| Crystal | Symmetry | Case | Theory | Result |
|---|---|---|---|---|
| PtNiAl2 | I-4m2 | - | DFT-PBEsol | mean density of states in a window of roughly ±0.4 eV centred on EF 0.268 states/eV per atom |
| Pb4SnS5 | I4/m | (100) surface, 4.6 Å film | DFT (r2SCAN) | surface formation energy 0.40 J/m² |
| TlInF3 | I4/mmm | - | DFT-PBEsol | CBM effective mass 0.76 m₀ |
| Rh3NiAl6 | P3m1, #156 | neutral Rh vacancy (site 2 of 3), periodic cell with 30 atoms | DFT (r2SCAN) | mean density of states in a window of roughly ±0.4 eV centred on EF 0.429 states/eV per atom |
| MgZn3S2Se2 | P3m1, #156 | neutral S vacancy (site 2 of 4), supercell size: 64 atoms, reference: pure elements | DFT (r2SCAN) | energy of formation 4.07 eV |
| Zr3Ti3Ge2Si | P-62m | - | hybrid DFT (HSE06) | calculated energy gap 0.00 eV |
| Cd2Zn4S3Se3 | Cm | - | DFT-PBEsol | hole conductivity effective mass (directional harmonic mean) 0.260 m₀; median optical transition energy E_med 5.464 eV |
| MnAl3 | I4/mmm, #139 | Zn incorporated on the Al sublattice (site 1 of 2), 1 in every 27 substituted | DFT (r2SCAN) | net spin magnetisation per cell 16.61 μ_B; highest spin magnetic moment among all atomic sites 2.282 μ_B |